| Crystal | Symmetry | Theory | Re(ε) at 633 nm | ε$_2$ at 633 nm |
|---|---|---|---|---|
| Mg$_8$Ni$_2$Pt intermetallic | No. 12 | r2SCAN | -10 | 21 |
| tantalum copper germanide (Ta$_2$Cu$_3$Ge) | No. 194 | r2SCAN | -3.4 | 18 |
| palladium gold sulfide (Pd$_4$AuS) | No. 15 | r2SCAN | -1.6 | 22 |
| ScZrZnGa intermetallic | No. 216 | r2SCAN | -2.0 | 23 |
| SrPdGa$_2$ intermetallic | No. 166 | r2SCAN | -5.0 | 5.2 |
| Hf$_2$PdZn$_3$ intermetallic | No. 191 | r2SCAN | -1.7 | 17 |
| YCoZn$_4$ intermetallic | No. 216 | r2SCAN | 4.6 | 31 |
| Hf$_2$Pt intermetallic | No. 139 | r2SCAN | 0.38 | 27 |